Simulation summary

compound & case & method & remark & reaction energy of ligand uptake [eV] \\
\hline
amorphous GaF3 & reaction Ga* + F* + HCl(g) → GaCl* + HF(g) at a top Ga atom (originally bonded to 5 F), 1.39 nm² cell & r2SCAN+rVV10 & not checked against measurements; one site of one small amorphous model & -0.36 \\
NiCl$_{2}$(10$\bar{1}$4) slab & reaction Ni* + Cl* + HI(g) → NiI* + HCl(g) at a top Ni atom (originally bonded to 5 Cl), 1.44 nm² cell & RPBE//r2SCAN+rVV10 & not checked against measurements & -0.11 \\
LaF$_{3}$(0001) slab & reaction La* + F* + HBr(g) → LaBr* + HF(g) at a top La atom (originally bonded to 9 F), 1.33 nm² cell & rev-vdW-DF2//r2SCAN+rVV10 & not checked against measurements & -0.14 \\
non-crystalline ZrF$_{4}$ & reaction Zr(hfac)* + F* + Hhfac(g) → Zr(hfac)2* + HF(g) at a top Zr atom (originally bonded to 6 F), 1.39 nm² cell & rev-vdW-DF2//r2SCAN+rVV10 & not checked against measurements; crowded by its periodic images; one site of one small amorphous model & -0.18 \\
fluorinated α-Al2O3(0001), with 10.2 F per nm² & reaction Al(acac)2* + F* + Sn(acac)2(g) → Al(acac)3* + SnF(acac)(g) at a top Al atom (originally bonded to 3 F and 3 O), in a rebuilt form of the surface, 1.37 nm² cell & rev-vdW-DF2//r2SCAN+rVV10 & not checked against measurements; a state may be metastable; crowded by its periodic images; the starting site has a lower form; the surface has many rebuilt forms, and lower ones may exist & 0.03 \\
fluorine-terminated bixbyite-type In$_{2}$O$_{3}$(111) with a F surface density of 3.4 nm⁻² & reaction In* + F* + HI(g) → InI* + HF(g) at a top In atom (originally bonded to 3 O and 3 F), 1.78 nm² cell & ωB97M-V//r2SCAN+rVV10 & not checked against measurements & -0.66 \\
unpassivated CaO(100) surface & reaction Ca* + Hhfac(g) → Ca(hfac)* + H* (on O) at a top Ca atom (originally bonded to 5 O), 1.37 nm² cell & HSE06-D3(BJ)//r2SCAN+rVV10 & not checked against measurements & -3.07 \\
SnF$_{4}$(001) slab & reaction Sn* + F* + Al(CH3)3(g) → Sn(CH3)* + AlF(CH3)2(g) at a top Sn atom (originally bonded to 6 F), 1.65 nm² cell & RPBE//r2SCAN+rVV10 & not checked against measurements & -1.84 \\
bare Cr2O3(01-12) & reaction Cr* + Hacac(g) → Cr(acac)* + H* (on O) at a top Cr atom (originally bonded to 5 O), 1.32 nm² cell & HSE06-D3(BJ)//r2SCAN+rVV10 & not checked against measurements & -2.58 \\
ZnCl$_{2}$(100) (δ polymorph) & reaction Zn* + N2H4(g) → Zn(N2H4)* at a top Zn atom (originally bonded to 4 Cl), 1.82 nm² cell & rev-vdW-DF2//r2SCAN+rVV10 & not checked against measurements & -0.81 \\
fluorinated wurtzite ZnO(10-10), with 11.9 F per nm² & reaction ZnI* + F* + HI(g) → ZnI2* + HF(g) at a top Zn atom (originally bonded to 4 F and 1 O), 1.34 nm² cell & rev-vdW-DF2//r2SCAN+rVV10 & not checked against measurements; a state may be metastable; the surface is metastable, as it has a lower form & -0.56 \\
amorphous HfF4 & reaction Hf(HCOO)* + F* + HCOOH(g) → Hf(HCOO)2* + HF(g) at a top Hf atom (originally bonded to 6 F), 1.39 nm² cell & r2SCAN+rVV10 & not checked against measurements; one site of one small amorphous model & -0.05 \\
F-terminated β-Ga$_{2}$O$_{3}$(010) (11.6 F/nm²) & reaction Ga(OH)2* + F* + H2O(g) → Ga(OH)3* + HF(g) at a top Ga atom (originally bonded to 3 F and 2 O), 1.37 nm² cell & rev-vdW-DF2//r2SCAN+rVV10 & not checked against measurements; a state may be metastable; the surface is metastable, as it has a lower form & 0.11 \\
MgF$_{2}$(110) slab & reaction Mg* + F* + HCOOH(g) → Mg(HCOO)* + HF(g) at a top Mg atom (originally bonded to 5 F), 1.58 nm² cell & RPBE//r2SCAN+rVV10 & not checked against measurements & 0.10 \\
GaN(0001), with three F for every four top Ga atoms & reaction Ga(CH3)2* + F* + CH4(g) → Ga(CH3)3* + HF(g) at a top Ga atom (originally bonded to 3 N and 3 F), 1.40 nm² cell & HSE06-D3(BJ)//r2SCAN+rVV10 & not checked against measurements; a state may be metastable; the polar slab has an unscreened field & 1.65 \\
MgCl$_{2}$(10$\bar{1}$4) slab & reaction Mg* + Cl* + H2O(g) → Mg(OH)* + HCl(g) at a top Mg atom (originally bonded to 5 Cl), 1.56 nm² cell & rev-vdW-DF2//r2SCAN+rVV10 & not checked against measurements & -0.01 \\
clean m-HfO$_{2}$($\bar{1}$11) & reaction Hf(acac)* + Hacac(g) → Hf(acac)2* + H* (on O) at a top Hf atom (originally bonded to 6 O), 1.31 nm² cell & RPBE//r2SCAN+rVV10 & not checked against measurements; a state may be metastable; crowded by its periodic images & -0.21 \\
β-ZrF$_{4}$(100) slab & reaction ZrBr2* + F* + HBr(g) → ZrBr3* + HF(g) at a top Zr atom (originally bonded to 6 F), 1.54 nm² cell & ωB97M-V//r2SCAN+rVV10 & not checked against measurements; a state may be metastable & 0.64 \\
amorphous AlF3 & reaction Al(Me2amd)* + F* + H(Me2amd)(g) → Al(Me2amd)2* + HF(g) (Me2amd = N,N'-dimethylacetamidinate) at a top Al atom (originally bonded to 5 F), 1.39 nm² cell & HSE06-D3(BJ)//r2SCAN+rVV10 & not checked against measurements; one site of one small amorphous model & -0.16 \\
bare amorphous HfO2 & reaction Hf(CH3COO)* + CH3COOH(g) → Hf(CH3COO)2* + H* (on O) at a top Hf atom (originally bonded to 5 O), 1.19 nm² cell & RPBE//r2SCAN+rVV10 & not checked against measurements; a state may be metastable; one patch of a glass that a learned potential made & -0.58 \\
clean rutile TiO$_{2}$(110) surface & reaction Ti(acac)2* + Hacac(g) → Ti(acac)3* + H* (on O) at a top Ti atom (originally bonded to 5 O), 1.15 nm² cell & RPBE//r2SCAN+rVV10 & not checked against measurements; a state may be metastable; crowded by its periodic images; sensitive to the slab's thickness & 0.39 \\
CaF2(111) & reaction Ca(acac)* + F* + Hacac(g) → Ca(acac)2* + HF(g) at a top Ca atom (originally bonded to 7 F), 1.52 nm² cell & RPBE//r2SCAN+rVV10 & not checked against measurements; crowded by its periodic images & 1.33 \\
rutile-structured SnO$_{2}$(110) after surface fluorination to 9.3 F/nm² & reaction Sn* + F* + SiH4(g) → SnH* + SiH3F(g) at a top Sn atom (originally bonded to 5 O and 1 F), 1.29 nm² cell & rev-vdW-DF2//r2SCAN+rVV10 & not checked against measurements; a state may be metastable; sensitive to the slab's thickness & -0.77 \\
Rh(111) with a single adatom & reaction RhCl2(PMe3)* + PMe3(g) → RhCl2(PMe3)2* at the added Rh atom (originally bonded to 3 Rh), 1.55 nm² cell & rev-vdW-DF2//r2SCAN+rVV10 & not checked against measurements; a state may be metastable; its electronic state is in doubt; r2SCAN+rVV10's magnetism here may be an artefact & -1.73 \\
Cu(111) with a single adatom & reaction CuI* + PMe3(g) → CuI(PMe3)* at the added Cu atom (originally bonded to 3 Cu), 1.37 nm² cell & RPBE//r2SCAN+rVV10 & not checked against measurements & -1.01 \\
InF$_{3}$(01$\bar{1}$2) slab & reaction InCl* + F* + HCl(g) → InCl2* + HF(g) at a top In atom (originally bonded to 6 F), 1.17 nm² cell & r2SCAN+rVV10 & not checked against measurements; a state may be metastable & 0.02 \\
ScF$_{3}$(100) surface at a six-coordinate site & reaction Sc* + F* + Al(CH3)3(g) → Sc(CH3)* + AlF(CH3)2(g) at a top Sc atom (originally bonded to 6 F), 1.62 nm² cell & RPBE//r2SCAN+rVV10 & not checked against measurements & 0.56 \\
bare bixbyite Sc2O3(111) & reaction Sc(acac)* + Hacac(g) → Sc(acac)2* + H* (on O) at a top Sc atom (originally bonded to 5 O), 1.67 nm² cell & ωB97M-V//r2SCAN+rVV10 & not checked against measurements; a state may be metastable & -1.89 \\
fluorinated m-ZrO$_{2}$($\bar{1}$11) with 18.0 F/nm² & reaction Zr* + F* + SiCl4(g) → ZrCl* + SiFCl3(g) at a top Zr atom (originally bonded to already come out onto the surface, 6.4 Å from its site, and has 6 F), in a rebuilt form of the surface, 1.33 nm² cell & rev-vdW-DF2//r2SCAN+rVV10 & not checked against measurements; the surface has many rebuilt forms, and lower ones may exist; the surface is metastable, as it has a lower form & -0.22 \\